Computed values

compound  system  method  remark  result
amorphous indium zinc oxide with an atomic In:Zn ratio of 1:5  Zn atom (bonded to 4 O at 1.97 to 2.01 Å), defect-free quenched configuration #2  DFT-r2SCAN  such values missed their lab check; a learned potential made the glass  quadrupole coupling C_Q of ⁶⁷Zn -16.9 MHz; field-gradient asymmetry η 0.81
amorphous InGaZnO4 (a-InGaZnO4)  Zn atom (bonded to 4 O; 3.32 Å from the defect) at interstitial H (charge -1; as H on metal; nearest metals Zn at 1.7 Å, Zn at 1.7 Å, Zn at 2.6 Å, Zn at 2.8 Å and Zn at 3.3 Å)  DFT-r2SCAN  such values missed their lab check; a learned potential made the glass; usually not the lowest form at this charge; includes a lasting rearrangement of the glass  quadrupole coupling C_Q of ⁶⁷Zn 20.5 MHz; field-gradient asymmetry η 0.82
amorphous InGaZnO_x (In/Ga/Zn molar ratio 1/3/6)  Zn atom (bonded to 4 O; 2.89 Å from the defect) at interstitial H (charge -1; as a hydroxyl; nearest metals Zn at 2.3 Å, Zn at 2.4 Å, Ga at 2.4 Å, Zn at 2.7 Å and Zn at 2.9 Å)  HSE06 on r2SCAN geometries  such values missed their lab check; a learned potential made the glass; metals trap two of the electrons, and in HSE06 such forms are almost never as stable as charge +1  quadrupole coupling C_Q of ⁶⁷Zn 17.7 MHz
amorphous InGaZnO_x (In/Ga/Zn molar ratio 1/1/2)  Zn atom (bonded to 4 O; 3.04 Å from the defect) at interstitial H (charge -1; as H on metal; nearest metals In at 1.8 Å, In at 2.0 Å, In at 2.9 Å, Zn at 3.0 Å and Zn at 3.0 Å)  DFT-r2SCAN  such values missed their lab check; a learned potential made the glass; usually not the lowest form at this charge; includes a lasting rearrangement of the glass  quadrupole coupling C_Q of ⁶⁷Zn 29.3 MHz; field-gradient asymmetry η 0.83
amorphous InGaZnO_x (In/Ga/Zn molar ratio 1/1/4)  Zn atom (bonded to 4 O; 3.03 Å from the defect) (the lower in coupling of 2 such) at interstitial H (charge -1; as H on metal; nearest metals Ga at 1.6 Å, Zn at 2.6 Å, Zn at 2.9 Å, Zn at 3.0 Å and Zn at 3.0 Å)  LAK on r2SCAN geometries  such values missed their lab check; a learned potential made the glass; usually not the lowest form at this charge  quadrupole coupling C_Q of ⁶⁷Zn -18.6 MHz
amorphous gallium zinc oxide with an atomic Ga:Zn ratio of 1:5  Zn atom (bonded to 4 O; 2.83 Å from the defect) at an O vacancy (charge 0; the missing O was bonded to 1 Ga and 2 Zn; nearest metals Ga at 1.6 Å, Zn at 1.7 Å, Zn at 2.4 Å, Zn at 2.8 Å and Zn at 2.8 Å)  LAK on r2SCAN geometries  such values missed their lab check; a learned potential made the glass  quadrupole coupling C_Q of ⁶⁷Zn 17.3 MHz
amorphous indium zinc oxide with an atomic In:Zn ratio of 1:1  Zn atom (bonded to 4 O; 3.86 Å from the defect) at interstitial H (charge -1; as H on metal; nearest metals In at 1.8 Å, Zn at 2.3 Å, Zn at 2.6 Å, Zn at 2.7 Å and In at 3.2 Å)  HSE06 on r2SCAN geometries  such values missed their lab check; a learned potential made the glass; usually not the lowest form at this charge  quadrupole coupling C_Q of ⁶⁷Zn 39.0 MHz
amorphous indium zinc oxide with an atomic In:Zn ratio of 1:3  Zn atom (bonded to 4 O; 2.53 Å from the defect) at interstitial H (charge -1; as a hydroxyl; nearest metals Zn at 2.3 Å, Zn at 2.5 Å, Zn at 2.6 Å, In at 2.7 Å and Zn at 3.0 Å)  DFT-r2SCAN  such values missed their lab check; a learned potential made the glass; it may ionize in a larger cell; metals trap two of the electrons, and in HSE06 such forms are almost never as stable as charge +1  quadrupole coupling C_Q of ⁶⁷Zn 20.9 MHz; field-gradient asymmetry η 0.30